First-principles data

compound; symmetry; system; theory; remark; result
Si(100)-(2×1), with one F on each dimer atom; -; "etch step (*Si)SiF3 + *Si-F → *Si + *Si + SiF4(g) (SiF4 leaving, with a neighbour's F; once the site has reacted with 2 F2), 1.18 nm² cell"; HSE06-D3(BJ)//r²SCAN+rVV10; r2SCAN+rVV10 missed its lab check on barriers; "activation energy 1.47 eV; backward barrier from the adsorbed product state 1.06 eV"
amorphous mixed oxide of indium, gallium and zinc in the atomic proportions 3:1:2; -; O atom (bonded to 1 In and 2 Ga at 1.82 to 2.20 Å), defect-free, quenched sample 7; r²SCAN with semicore states; "such values missed their lab check; a learned potential made the glass"; ¹⁷O NMR quadrupolar coupling parameter C_Q 4.97 MHz
MoSi₂; I4/mmm, #139; C11b structure, in tension along [111], other stresses relaxed; DFT (r2SCAN); past the first instability in r2SCAN; "Cauchy stress at 12.5% tensile strain 37.7 GPa; Cauchy stress at 15% tensile strain 39.6 GPa; Cauchy stress at 16.3% tensile strain 40.0 GPa; Cauchy stress at 16.9% tensile strain 39.9 GPa; Cauchy stress at 17.5% tensile strain 39.7 GPa; Cauchy stress at 18.1% tensile strain 39.1 GPa"
As₂Se₃ glass; -; reaction As-As + H2O → As-OH + H-As of one molecule with one As-As bond, at one 2.48 Å bond picked as typical, with the attacked As bonded to 2 Se and 1 As, and the leaving As to 2 Se and 1 As at angles of 87° and 88° to the bond; r²SCAN+rVV10; "this method missed its lab check on reaction energies; a learned potential made the glass"; "reaction free energy ΔG (T = 25 °C, p = 1 bar for each gas) 1.33 eV; reaction free energy ΔG (T = 400 °C, p = 1 bar for each gas) 1.93 eV; reaction free energy ΔG (T = 900 °C, p = 1 bar for each gas) 2.66 eV"
ionizing collision of an electron with a free PCl₂Br molecule producing PCl₂ + Br⁺ + 2e; -; -; B2GP-PLYP-D3(BJ)//ωB97X-D3(BJ); not checked against measurements; thermodynamic energy threshold E_thr at 0 K 14.23 eV
aqueous half-reaction [Ir(OH)4(H2O)2] + e⁻ ⇌ [Ir(OH)4(H2O)2]⁻; -; -; PBE0-D3(BJ)/SMD//B3LYP-D4 with 12 explicit outer waters; the method's mean absolute error on like measurements is 0.19 V; standard reduction potential vs. SHE 0.32 V
amorphous SiCN:H with a hydrogen content of 21 at.% (simulation cell Si₄₆N₃₂C₂₆H₂₈); -; reaction Si-H + H2O → Si-OH + H2 of one molecule with one Si-H bond, at one 1.49 Å bond picked as typical, with the attacked Si bonded to 1 H, 1 N and 2 C, and the leaving H to 1 Si; rev-vdW-DF2 on r²SCAN+rVV10 geometries; "not checked against measurements; the glass is a bond-switching model; other bonds change too; this glass's gap and easiest reactions may be those of defects"; pre-reactive complex energy relative to the separated reactants (free molecule and empty glass) -0.23 eV
bare (0001) β-Si₃N₄; -; "surface Si atom (bonded to 3 N, and to O of the adsorbate; 0.2 Å below the adsorbate-free surface's top heavy atom) beside reacted H2O (split into OH (on Si) and H (on N)), coverage 0.67 per nm²"; PBEsol ΔSCF on r²SCAN+rVV10 geometries; "its lab check passed, but had no case like this; the surface is metastable, as it has a lower form; other products may be lower"; "Si 2p3/2 XPS binding energy referred to the vacuum level of the surface before adsorption and calibrated to a single measured peak 107.11 eV; Si 2p3/2 chemical shift referenced to the substrate's own Si 2p3/2 line 0.39 eV"